Calculated properties

Within r2SCAN meta-GGA, a two-dimensional crystal of Al2TeSe is found to have a directional harmonic mean hole mass ⟨1/mh*⟩⁻¹ of 0.253 mₑ and an average in-plane Young's modulus of the sheet of 68.16 N/m.